Computed values

- amorphous In-Ga-Zn oxide (In:Ga:Zn = 1:3:6), Zn atom (neighbours O at 1.90, 1.95, 2.05 and 2.07 Å; nearest metal Zn at 2.83 Å; 4.55 Å from the defect) at an O vacancy (charge +1; the missing O was bonded to 1 In, 2 Ga and 1 Zn; nearest metals Ga at 1.7 Å, Zn at 2.2 Å, In at 2.6 Å, Ga at 2.8 Å and Ga at 3.1 Å): r2SCAN (remark: not checked against measurements; a learned potential made the glass; the isotropic part lacks core polarization; this form is never the stable one in HSE06) A<sub>iso</sub>(⁶⁷Zn) 18.7 MHz, smallest-magnitude ⁶⁷Zn A-tensor principal component 17.9 MHz, principal ⁶⁷Zn hyperfine coupling constant of intermediate magnitude 18.2 MHz, ⁶⁷Zn HFC tensor principal value of greatest magnitude 19.8 MHz
- amorphous In-Ga-Zn oxide (In:Ga:Zn = 2:1:3), Zn atom (neighbours O at 1.89, 1.95, 2.05 and 2.13 Å; nearest metal Ga at 2.75 Å; 2.56 Å from the defect) at interstitial H (charge 0; as H on metal; nearest metals Zn at 1.8 Å, Zn at 1.9 Å, Zn at 2.6 Å, Ga at 2.6 Å and Zn at 3.0 Å): LAK on r2SCAN geometries (remark: a learned potential made the glass; the structure isn't a minimum in HSE06; the isotropic part lacks core polarization; this form is never the stable one in HSE06) A<sub>iso</sub>(⁶⁷Zn) -8.9 MHz, smallest-magnitude ⁶⁷Zn A-tensor principal component -8.7 MHz, principal ⁶⁷Zn hyperfine coupling constant of intermediate magnitude -8.9 MHz, ⁶⁷Zn HFC tensor principal value of greatest magnitude -9.1 MHz
- amorphous In-Ga-Zn-O (In:Ga:Zn = 1:2:1), Zn atom (neighbours O at 1.84, 1.92 and 1.93 Å; nearest metal Ga at 3.06 Å; 2.03 Å from the defect) at an O vacancy (charge +1; the missing O was bonded to 1 In, 1 Ga and 1 Zn; nearest metals Ga at 1.9 Å, Zn at 2.0 Å, In at 2.9 Å, Ga at 3.1 Å and Ga at 3.2 Å): LAK on r2SCAN geometries (remark: not checked against measurements; a learned potential made the glass; the isotropic part lacks core polarization; this form is never the stable one in HSE06) A<sub>iso</sub>(⁶⁷Zn) 30.4 MHz, smallest-magnitude ⁶⁷Zn A-tensor principal component 22.6 MHz, principal ⁶⁷Zn hyperfine coupling constant of intermediate magnitude 25.3 MHz, ⁶⁷Zn HFC tensor principal value of greatest magnitude 43.2 MHz
- amorphous In-Ga-Zn-O (In:Ga:Zn = 1:1:2), Zn atom (neighbours O at 1.97, 1.98, 2.01 and 2.02 Å; nearest metal Zn at 2.89 Å; 5.1 Å from the defect) at an O vacancy holding one H (charge 0; as H on metal; the missing O was bonded to 2 Ga and 1 Zn; nearest metals Ga at 1.9 Å, Zn at 2.5 Å, Ga at 2.7 Å, Zn at 3.1 Å and Zn at 3.2 Å): LAK on r2SCAN geometries (remark: not checked against measurements; a learned potential made the glass; the isotropic part lacks core polarization; this form is never the stable one in HSE06) A<sub>iso</sub>(⁶⁷Zn) 18.5 MHz, smallest-magnitude ⁶⁷Zn A-tensor principal component 17.4 MHz, principal ⁶⁷Zn hyperfine coupling constant of intermediate magnitude 17.7 MHz, ⁶⁷Zn HFC tensor principal value of greatest magnitude 20.5 MHz
- amorphous Ga-Zn oxide (Ga:Zn = 1:5), Zn atom (neighbours O at 1.97, 1.98, 1.99 and 2.00 Å; nearest metal Zn at 2.74 Å; 4.61 Å from the defect) at an O vacancy (charge +1; the missing O was bonded to 1 Ga and 2 Zn; nearest metals Ga at 1.8 Å, Zn at 1.9 Å, Zn at 2.0 Å, Zn at 3.2 Å and Ga at 3.2 Å): r2SCAN (remark: not checked against measurements; a learned potential made the glass; the isotropic part lacks core polarization; this form is never the stable one in HSE06) A<sub>iso</sub>(⁶⁷Zn) 10.9 MHz, smallest-magnitude ⁶⁷Zn A-tensor principal component 9.8 MHz, principal ⁶⁷Zn hyperfine coupling constant of intermediate magnitude 10.0 MHz, ⁶⁷Zn HFC tensor principal value of greatest magnitude 12.8 MHz
- a-InZnO (In:Zn = 2:1), Zn atom (neighbours O at 1.97, 1.98, 1.98 and 2.01 Å; H at 1.72 Å; nearest metal Zn at 2.80 Å; 1.72 Å from the defect) at interstitial H (charge 0; as H on metal; nearest metals Zn at 1.7 Å, In at 2.3 Å, Zn at 2.4 Å, Zn at 2.6 Å and In at 3.2 Å): r2SCAN (remark: a learned potential made the glass; the structure isn't a minimum in HSE06; the isotropic part lacks core polarization; this form is never the stable one in HSE06) A<sub>iso</sub>(⁶⁷Zn) -65.2 MHz, smallest-magnitude ⁶⁷Zn A-tensor principal component -43.1 MHz, principal ⁶⁷Zn hyperfine coupling constant of intermediate magnitude -69.2 MHz, ⁶⁷Zn HFC tensor principal value of greatest magnitude -83.4 MHz
- amorphous In-Ga-Zn oxide (In:Ga:Zn = 1:3:2), Zn atom (neighbours O at 1.91, 1.93, 1.99 and 2.00 Å; nearest metal Zn at 2.74 Å; 4.83 Å from the defect) at an O vacancy (charge +1; the missing O was bonded to 2 Ga and 1 Zn; nearest metals Ga at 1.6 Å, Ga at 1.9 Å, Zn at 2.1 Å, Zn at 3.8 Å and Ga at 3.8 Å): r2SCAN (remark: not checked against measurements; a learned potential made the glass; the isotropic part lacks core polarization; this form is never the stable one in HSE06) A<sub>iso</sub>(⁶⁷Zn) 13.1 MHz, smallest-magnitude ⁶⁷Zn A-tensor principal component 12.4 MHz, principal ⁶⁷Zn hyperfine coupling constant of intermediate magnitude 12.7 MHz, ⁶⁷Zn HFC tensor principal value of greatest magnitude 14.2 MHz
- amorphous In-Ga-Zn-O (In:Ga:Zn = 5:1:6), Zn atom (neighbours O at 1.92, 1.98, 1.98 and 2.00 Å; H at 1.70 Å; nearest metal Zn at 2.83 Å; 1.7 Å from the defect) at interstitial H (charge 0; as H on metal; nearest metals Zn at 1.7 Å, In at 2.3 Å, In at 2.5 Å, In at 3.1 Å and Zn at 3.2 Å): LAK on r2SCAN geometries (remark: a learned potential made the glass; the structure isn't a minimum in HSE06; the isotropic part lacks core polarization; this form is never the stable one in HSE06) A<sub>iso</sub>(⁶⁷Zn) -59.7 MHz, smallest-magnitude ⁶⁷Zn A-tensor principal component -35.7 MHz, principal ⁶⁷Zn hyperfine coupling constant of intermediate magnitude -64.6 MHz, ⁶⁷Zn HFC tensor principal value of greatest magnitude -78.9 MHz
- a-GaZnO (Ga:Zn = 1:1), Zn atom (neighbours O at 1.90, 1.91, 2.05 and 2.07 Å; nearest metal Ga at 2.81 Å; 2.26 Å from the defect) at an O vacancy (charge +1; the missing O was bonded to 1 Ga and 2 Zn; nearest metals Ga at 1.6 Å, Zn at 1.8 Å, Zn at 2.3 Å, Ga at 3.1 Å and Ga at 3.5 Å): r2SCAN (remark: not checked against measurements; a learned potential made the glass; the isotropic part lacks core polarization; this form is never the stable one in HSE06) A<sub>iso</sub>(⁶⁷Zn) -11.0 MHz, smallest-magnitude ⁶⁷Zn A-tensor principal component -9.8 MHz, principal ⁶⁷Zn hyperfine coupling constant of intermediate magnitude -10.4 MHz, ⁶⁷Zn HFC tensor principal value of greatest magnitude -12.9 MHz
- a-GaZnO (Ga:Zn = 1:2), Zn atom (neighbours O at 1.88, 1.95, 2.03 and 2.07 Å; H at 1.92 Å; nearest metal Zn at 2.81 Å; 1.92 Å from the defect) at interstitial H (charge 0; as H on metal; nearest metals Zn at 1.7 Å, Zn at 1.9 Å, Zn at 2.9 Å, Zn at 3.0 Å and Ga at 3.1 Å): LAK on r2SCAN geometries (remark: a learned potential made the glass; the isotropic part lacks core polarization; this form is never the stable one in HSE06) A<sub>iso</sub>(⁶⁷Zn) -32.3 MHz, smallest-magnitude ⁶⁷Zn A-tensor principal component -19.4 MHz, principal ⁶⁷Zn hyperfine coupling constant of intermediate magnitude -33.9 MHz, ⁶⁷Zn HFC tensor principal value of greatest magnitude -43.7 MHz
- reduced-density amorphous InGaZnO<sub>4</sub> (ρ = 5.53 g cm⁻³), Zn atom (neighbours O at 1.94, 1.99, 2.02 and 2.07 Å; H at 1.67 Å; nearest metal Ga at 2.91 Å; 1.67 Å from the defect) at interstitial H (charge 0; as H on metal; nearest metals Zn at 1.7 Å, Zn at 1.7 Å, Ga at 3.0 Å, Zn at 3.3 Å and In at 3.4 Å): HSE06 on r2SCAN geometries (remark: a learned potential made the glass; the structure isn't a minimum in HSE06; the isotropic part lacks core polarization; this form is never the stable one in HSE06) A<sub>iso</sub>(⁶⁷Zn) -9.7 MHz, smallest-magnitude ⁶⁷Zn A-tensor principal component 13.3 MHz, principal ⁶⁷Zn hyperfine coupling constant of intermediate magnitude -18.2 MHz, ⁶⁷Zn HFC tensor principal value of greatest magnitude -24.2 MHz
- amorphous In-Ga-Zn oxide (In:Ga:Zn = 1:1:4), Zn atom (neighbours O at 1.93, 1.97 and 2.03 Å; nearest metal Zn at 2.89 Å; 1.68 Å from the defect) with the most spin in its sphere at an O vacancy (charge +1; the missing O was bonded to 1 In and 3 Zn; nearest metals Zn at 1.7 Å, Zn at 1.9 Å, In at 2.1 Å, Zn at 2.5 Å and Ga at 3.6 Å): HSE06 on r2SCAN geometries (remark: not checked against measurements; a learned potential made the glass; it may ionize in a larger cell; the isotropic part lacks core polarization; this form is never the stable one in HSE06) A<sub>iso</sub>(⁶⁷Zn) 246 MHz, smallest-magnitude ⁶⁷Zn A-tensor principal component 236 MHz, principal ⁶⁷Zn hyperfine coupling constant of intermediate magnitude 240 MHz, ⁶⁷Zn HFC tensor principal value of greatest magnitude 262 MHz
- a-InZnO (In:Zn = 1:2), Zn atom (neighbours O at 1.91, 1.92 and 2.10 Å; nearest metal Zn at 2.78 Å; 1.91 Å from the defect) at an O vacancy (charge +1; the missing O was bonded to 1 In and 2 Zn; nearest metals Zn at 1.9 Å, Zn at 1.9 Å, In at 2.1 Å, Zn at 3.3 Å and Zn at 3.4 Å): HSE06 on r2SCAN geometries (remark: not checked against measurements; a learned potential made the glass; the isotropic part lacks core polarization; this form is never the stable one in HSE06) A<sub>iso</sub>(⁶⁷Zn) 132 MHz, smallest-magnitude ⁶⁷Zn A-tensor principal component 125 MHz, principal ⁶⁷Zn hyperfine coupling constant of intermediate magnitude 127 MHz, ⁶⁷Zn HFC tensor principal value of greatest magnitude 145 MHz
- a-InZnO (In:Zn = 1:1), Zn atom (neighbours O at 1.96, 1.98, 1.98 and 2.04 Å; H at 1.71 Å; nearest metal Zn at 2.71 Å; 1.71 Å from the defect) at interstitial H (charge 0; as H on metal; nearest metals Zn at 1.7 Å, In at 2.1 Å, Zn at 2.4 Å, Zn at 2.9 Å and In at 3.0 Å): r2SCAN (remark: a learned potential made the glass; the structure isn't a minimum in HSE06; the isotropic part lacks core polarization; this form is never the stable one in HSE06) A<sub>iso</sub>(⁶⁷Zn) -55.8 MHz, smallest-magnitude ⁶⁷Zn A-tensor principal component -38.2 MHz, principal ⁶⁷Zn hyperfine coupling constant of intermediate magnitude -56.0 MHz, ⁶⁷Zn HFC tensor principal value of greatest magnitude -73.1 MHz
- a-InZnO (In:Zn = 1:5), Zn atom (neighbours O at 1.93, 1.93 and 2.02 Å; nearest metal Zn at 2.74 Å; 1.94 Å from the defect) at an O vacancy (charge +1; the missing O was bonded to 4 Zn; nearest metals Zn at 1.9 Å, Zn at 1.9 Å, Zn at 2.0 Å, Zn at 2.1 Å and Zn at 3.5 Å): LAK on r2SCAN geometries (remark: not checked against measurements; a learned potential made the glass; it may ionize in a larger cell; the isotropic part lacks core polarization; this form is never the stable one in HSE06) A<sub>iso</sub>(⁶⁷Zn) 147 MHz, smallest-magnitude ⁶⁷Zn A-tensor principal component 137 MHz, principal ⁶⁷Zn hyperfine coupling constant of intermediate magnitude 140 MHz, ⁶⁷Zn HFC tensor principal value of greatest magnitude 164 MHz
- a-GaZnO (Ga:Zn = 5:1), Zn atom (neighbours O at 1.88, 1.89 and 2.03 Å; nearest metal Ga at 3.02 Å; 3.93 Å from the defect) at an O vacancy (charge +1; the missing O was bonded to 3 Ga; nearest metals Ga at 1.6 Å, Ga at 1.7 Å, Ga at 2.6 Å, Ga at 3.3 Å and Ga at 3.4 Å): HSE06 on r2SCAN geometries (remark: not checked against measurements; a learned potential made the glass; the structure isn't a minimum in HSE06; the isotropic part lacks core polarization; this form is never the stable one in HSE06) A<sub>iso</sub>(⁶⁷Zn) -4.4 MHz, smallest-magnitude ⁶⁷Zn A-tensor principal component -3.9 MHz, principal ⁶⁷Zn hyperfine coupling constant of intermediate magnitude -4.4 MHz, ⁶⁷Zn HFC tensor principal value of greatest magnitude -5.0 MHz
- amorphous In-Ga-Zn-O (In:Ga:Zn = 4:1:1), Zn atom (neighbours O at 1.91, 2.00, 2.03 and 2.43 Å; H at 1.81 Å; nearest metal Ga at 2.98 Å; 1.81 Å from the defect) at interstitial H (charge 0; as H on metal; nearest metals Zn at 1.8 Å, Zn at 2.3 Å, Zn at 2.3 Å, Ga at 2.3 Å and Ga at 2.5 Å): LAK on r2SCAN geometries (remark: a learned potential made the glass; the structure isn't a minimum in HSE06; the isotropic part lacks core polarization; this form is never the stable one in HSE06) A<sub>iso</sub>(⁶⁷Zn) 22.3 MHz, smallest-magnitude ⁶⁷Zn A-tensor principal component 11.9 MHz, principal ⁶⁷Zn hyperfine coupling constant of intermediate magnitude 14.1 MHz, ⁶⁷Zn HFC tensor principal value of greatest magnitude 40.7 MHz
- amorphous In-Ga-Zn-O (In:Ga:Zn = 1:4:1), Zn atom (neighbours O at 1.95, 1.97, 2.05 and 2.09 Å; nearest metal Ga at 3.21 Å; 3.27 Å from the defect) at an O vacancy (charge +1; the missing O was bonded to 3 Ga; nearest metals Ga at 1.8 Å, Ga at 2.4 Å, Ga at 2.8 Å, Ga at 2.9 Å and Ga at 3.1 Å): HSE06 on r2SCAN geometries (remark: not checked against measurements; a learned potential made the glass; the isotropic part lacks core polarization; this form is never the stable one in HSE06) A<sub>iso</sub>(⁶⁷Zn) 2.6 MHz, smallest-magnitude ⁶⁷Zn A-tensor principal component 1.4 MHz, principal ⁶⁷Zn hyperfine coupling constant of intermediate magnitude 2.5 MHz, ⁶⁷Zn HFC tensor principal value of greatest magnitude 3.9 MHz
- a-InZnO (In:Zn = 1:3), Zn atom (neighbours O at 1.94, 2.00 and 2.00 Å; nearest metal Zn at 2.84 Å; 1.94 Å from the defect) with the most spin in its sphere at an O vacancy (charge +1; the missing O was bonded to 1 In and 3 Zn; nearest metals Zn at 1.9 Å, Zn at 2.0 Å, Zn at 2.1 Å, In at 2.2 Å and Zn at 3.1 Å): r2SCAN (remark: not checked against measurements; a learned potential made the glass; it may ionize in a larger cell; the isotropic part lacks core polarization; this form is never the stable one in HSE06) A<sub>iso</sub>(⁶⁷Zn) 266 MHz, smallest-magnitude ⁶⁷Zn A-tensor principal component 257 MHz, principal ⁶⁷Zn hyperfine coupling constant of intermediate magnitude 258 MHz, ⁶⁷Zn HFC tensor principal value of greatest magnitude 284 MHz
- a-GaZnO (Ga:Zn = 2:1), Zn atom (neighbours O at 1.93, 1.95, 2.08 and 2.10 Å; H at 1.79 Å; nearest metal Zn at 2.94 Å; 1.79 Å from the defect) at interstitial H (charge 0; as H on metal; nearest metals Zn at 1.8 Å, Zn at 1.9 Å, Zn at 2.8 Å, Zn at 3.1 Å and Ga at 3.3 Å): r2SCAN (remark: a learned potential made the glass; the isotropic part lacks core polarization; this form is never the stable one in HSE06) A<sub>iso</sub>(⁶⁷Zn) -45.8 MHz, smallest-magnitude ⁶⁷Zn A-tensor principal component -28.8 MHz, principal ⁶⁷Zn hyperfine coupling constant of intermediate magnitude -48.9 MHz, ⁶⁷Zn HFC tensor principal value of greatest magnitude -59.6 MHz
- amorphous In-Ga-Zn-O (In:Ga:Zn = 4:2:3), Zn atom (neighbours O at 1.87, 1.93 and 1.96 Å; nearest metal Zn at 2.85 Å; 2.19 Å from the defect) at an O vacancy (charge +1; the missing O was bonded to 1 In, 1 Ga and 2 Zn; nearest metals Ga at 1.9 Å, Zn at 2.2 Å, Zn at 2.2 Å, In at 2.9 Å and Ga at 3.2 Å): HSE06 on r2SCAN geometries (remark: not checked against measurements; a learned potential made the glass; the isotropic part lacks core polarization; this form is never the stable one in HSE06) A<sub>iso</sub>(⁶⁷Zn) 18.0 MHz, smallest-magnitude ⁶⁷Zn A-tensor principal component 12.0 MHz, principal ⁶⁷Zn hyperfine coupling constant of intermediate magnitude 15.3 MHz, ⁶⁷Zn HFC tensor principal value of greatest magnitude 26.7 MHz